{"formula": "Ni4Pt3", "sg": "Immm", "xc": "r2SCAN meta-GGA", "bulk modulus B0 [GPa]": 231}
{"formula": "Ni6Ge2B", "sg": "P-62m, no. 189", "xc": "r2SCAN meta-GGA", "bulk modulus B0 [GPa]": 209}
{"formula": "VAs2O7", "sg": "P2_1, no. 4", "xc": "r²SCAN+U", "bulk modulus B0 [GPa]": 55}
{"formula": "CeVOTe2", "sg": "C2/m, no. 12", "xc": "r2SCAN meta-GGA", "bulk modulus B0 [GPa]": 64}
{"formula": "ScMgRh4", "sg": "F-43m, no. 216", "xc": "r2SCAN meta-GGA", "bulk modulus B0 [GPa]": 179}
{"formula": "Zr2TiNi3PdAs4", "sg": "Pm, no. 6", "xc": "r2SCAN meta-GGA", "bulk modulus B0 [GPa]": 143}
{"formula": "Ca3CoN3", "sg": "P6_3/m, no. 176", "xc": "r2SCAN meta-GGA", "bulk modulus B0 [GPa]": 85}
{"formula": "SrMg2Al9", "sg": "R-3m, no. 166", "xc": "r2SCAN meta-GGA", "bulk modulus B0 [GPa]": 65}
{"formula": "Sc2FeRuRh4B2", "sg": "P4/mbm, no. 127", "xc": "r2SCAN meta-GGA", "bulk modulus B0 [GPa]": 217}
{"formula": "Ag3Ni2F7", "sg": "I4/mmm", "xc": "r²SCAN+U", "bulk modulus B0 [GPa]": 90}
{"formula": "Y4Cu3Al", "sg": "Pmm2", "xc": "r2SCAN meta-GGA", "bulk modulus B0 [GPa]": 68}
{"formula": "ordered Sr0.5Ca0.5Cu", "sg": "R3m, no. 160", "xc": "r²SCAN+rVV10", "bulk modulus B0 [GPa]": 29}
{"formula": "IrInSn2", "sg": "Cmcm, no. 63", "xc": "r2SCAN meta-GGA", "bulk modulus B0 [GPa]": 105}
{"formula": "TaNi2Te3", "sg": "P2_1/m, no. 11", "xc": "r²SCAN+rVV10", "bulk modulus B0 [GPa]": 38}
{"formula": "FeNi4Rh", "sg": "Amm2, no. 38", "xc": "r2SCAN meta-GGA", "bulk modulus B0 [GPa]": 220}
{"formula": "Sc4HfAl2", "sg": "R-3m, no. 166", "xc": "r2SCAN meta-GGA", "bulk modulus B0 [GPa]": 72}
{"formula": "ZnInGaTeSe3", "sg": "P1", "xc": "r²SCAN+rVV10", "bulk modulus B0 [GPa]": 39}
{"formula": "Ca3Sn2N2", "sg": "I4/mmm, no. 139", "xc": "r2SCAN meta-GGA", "bulk modulus B0 [GPa]": 67}
{"formula": "Ca2CuF8", "sg": "C2/m, no. 12", "xc": "r2SCAN meta-GGA", "bulk modulus B0 [GPa]": 72}
{"formula": "RhPt3Zn", "sg": "Cmcm, no. 63", "xc": "r2SCAN meta-GGA", "bulk modulus B0 [GPa]": 241}
{"formula": "DyMgAg", "sg": "P-62m, no. 189", "xc": "r2SCAN meta-GGA", "bulk modulus B0 [GPa]": 63}
{"formula": "CuCrTaS4", "sg": "Imma, no. 74", "xc": "r2SCAN meta-GGA", "bulk modulus B0 [GPa]": 102}
{"formula": "B2 ScRh", "xc": "r2SCAN meta-GGA", "bulk modulus B0 [GPa]": 151}
{"formula": "Te2Se", "sg": "P6_3/mmc, no. 194", "xc": "r²SCAN+rVV10", "bulk modulus B0 [GPa]": 59}